MgCdSb4 in C2221 by strained cells' stresses (r2SCAN+rVV10) => longitudinal modulus M passed to AMSET 63 GPa
rhombohedral ordered Cs0.5Na0.5SnSb in R-3m by r2SCAN+rVV10 => E_f -0.37 eV/atom
MgSc2S3 in Immm by r2SCAN+rVV10, from the optical spectrum => plasma frequency of the conduction electrons 4.44 eV
orthorhombic BeNaB4 in Cmcm by r²SCAN => energy width of the hyperbolic regime 1.27 eV, CIELAB chroma C*_ab 18, lightness in CIE L*a*b* colour space 76, a* 0.00, b* color value (+ yellow, − blue) 18, lowest of the three principal plasma energies 1.88 eV
tetragonal Tb3Ge2ReO12 in I41/a, non-spin-polarized by r²SCAN => E_f -2.73 eV/atom
rhombohedral Mg3B4O in R-3m by r²SCAN => net magnetic moment μ 0.00 μ_B/atom
monoclinic Ir2RhVTaMgSb3 in Cm by r²SCAN => volumetric mass density 10.57 g/cc, energy relative to competing phases 18 meV per atom, E_coh 5.22 eV/atom
monoclinic Ir2SiS3 in P21 by HSE => net magnetic moment μ 0.00 μ_B/atom
Sc2O3 in Pna21, (201) surface by r²SCAN => specific surface energy 1.47 J m-2
monoclinic ordered Mg0.75Zn0.25Sb in P21 by r2SCAN+rVV10 => net magnetic moment μ 0.00 μ_B/atom
Ag3GeF7 in Cm by a thermal average over PBEsol's bands (fitted to HSE06's) => HSE06 conductivity effective mass of electrons 0.590 m_0
Nb3W in Fm-3m by GGA-PBEsol => net magnetic moment μ 0.00 μ_B/atom
hexagonal Bi2AlRh3 in P-62m by r²SCAN => E_f -0.16 eV/atom
monoclinic Ni5K3O10 in Cm by r2SCAN+U => volumetric mass density 4.32 g/cc, energy relative to competing phases 1 meV per atom
trigonal Zn2Li4P2S in P-3m1 by Meep, on r2SCAN+D4 with the gap of HSE06 => extinction ratio of the wire-grid polariser at a wavelength of 248 nm 49.4 dB, 248 nm transmittance as a wire-grid polarizer 26 %
rhombohedral WTaZnN3 in R3m, temperature: 300 by Boltzmann equation in PET-MAD, on a structure that the potential relaxed and DFT didn't (remark: without scattering by electrons) => lattice thermal conductivity along the b axis at 300 K from the Boltzmann transport equation with a machine-learning potential 51.45 W/(m·K), κ_L,c(300 K) from MLIP + phonon BTE 14.86 W/(m·K)